{"compound": "wurtzite HgSe", "space_group": "P63mc", "system": "(11-20) surface, 6.6 Å film", "method": "r²SCAN", "mean distance to the nearest neighbour [Å]": 2.620, "distance between the film's outermost nuclei [Å]": 4.667, "shortest distance between two atoms [Å]": 2.585}
{"compound": "BaZn2P2", "space_group": "I4/mmm", "system": "(100) surface, 4.0 Å film", "method": "r²SCAN", "mean distance to the nearest neighbour [Å]": 2.473, "distance between the film's outermost nuclei [Å]": 3.812, "shortest distance between two atoms [Å]": 2.312}
{"compound": "WMo2S6", "space_group": "Cm", "system": "2D slab, 4 layers", "method": "PBE+D3(BJ)", "mean distance to the nearest neighbour [Å]": 2.402, "height between the outermost atoms [Å]": 21.20, "mean spacing of the layers [Å]": 6.020}
{"compound": "(11-20) ordered Mg0.5Zn0.5O surface", "space_group": "P-6m2", "system": "3.5 Å film", "method": "r²SCAN", "mean distance to the nearest neighbour [Å]": 1.932, "distance between the film's outermost nuclei [Å]": 2.110, "shortest distance between two atoms [Å]": 1.922}
{"compound": "(11-20) CdZn4S4Te surface", "space_group": "R3m", "system": "4.0 Å film", "method": "GGA-PBE", "mean distance to the nearest neighbour [Å]": 2.324, "distance between the film's outermost nuclei [Å]": 3.000, "shortest distance between two atoms [Å]": 2.264}
{"compound": "(11-20) ordered In0.5Al0.5Sb surface", "space_group": "R3m", "system": "11.4 Å film", "method": "GGA-PBE", "mean distance to the nearest neighbour [Å]": 2.730, "distance between the film's outermost nuclei [Å]": 9.916, "shortest distance between two atoms [Å]": 2.679}
{"compound": "(110) NbW6 surface", "space_group": "C2/m", "system": "13.2 Å film", "method": "GGA-PBE", "mean distance to the nearest neighbour [Å]": 2.678, "distance between the film's outermost nuclei [Å]": 12.20, "shortest distance between two atoms [Å]": 2.559}
{"compound": "Sb2SeTe2", "space_group": "R3m", "system": "2D slab, 2 layers", "method": "PBE+D3(BJ)", "mean distance to the nearest neighbour [Å]": 2.946, "height between the outermost atoms [Å]": 17.02, "mean spacing of the layers [Å]": 9.776}
{"compound": "ZrVWC2", "space_group": "R3m", "system": "(11-20) surface, 4.6 Å film", "method": "GGA-PBEsol", "mean distance to the nearest neighbour [Å]": 2.032, "distance between the film's outermost nuclei [Å]": 3.221, "shortest distance between two atoms [Å]": 1.936}
{"compound": "(11-20) ordered InAs0.8Sb0.2 surface", "space_group": "R3m", "system": "6.6 Å film", "method": "GGA-PBEsol", "mean distance to the nearest neighbour [Å]": 2.652, "distance between the film's outermost nuclei [Å]": 5.247, "shortest distance between two atoms [Å]": 2.616}
{"compound": "ScAlN2", "space_group": "C2/m", "system": "(010) surface, 7.6 Å film", "method": "GGA-PBEsol", "mean distance to the nearest neighbour [Å]": 2.015, "distance between the film's outermost nuclei [Å]": 6.070, "shortest distance between two atoms [Å]": 1.912}
{"compound": "ordered In0.5Ga0.5Se", "space_group": "P-3m1", "system": "2D slab, 4 layers", "method": "PBE+D3(BJ)", "mean distance to the nearest neighbour [Å]": 2.572, "height between the outermost atoms [Å]": 29.80, "mean spacing of the layers [Å]": 8.187}
{"compound": "(010) CoAgCu3 surface", "space_group": "Imm2", "system": "3.6 Å film", "method": "GGA-PBEsol", "mean distance to the nearest neighbour [Å]": 2.477, "distance between the film's outermost nuclei [Å]": 2.616, "shortest distance between two atoms [Å]": 2.440}
{"compound": "rock-salt SnSe", "space_group": "Fm-3m", "system": "(001) surface, 9.0 Å film", "method": "GGA-PBE", "mean distance to the nearest neighbour [Å]": 2.925, "distance between the film's outermost nuclei [Å]": 5.892, "shortest distance between two atoms [Å]": 2.904}
{"compound": "Y3Si2I", "space_group": "P-3m1", "system": "(11-20) surface, 8.3 Å film", "method": "GGA-PBEsol", "mean distance to the nearest neighbour [Å]": 2.803, "distance between the film's outermost nuclei [Å]": 6.400, "shortest distance between two atoms [Å]": 2.672}
{"compound": "AgInTe2", "space_group": "I-42d", "system": "(110) surface, 6.8 Å film", "method": "r²SCAN", "mean distance to the nearest neighbour [Å]": 2.750, "distance between the film's outermost nuclei [Å]": 5.324, "shortest distance between two atoms [Å]": 2.714}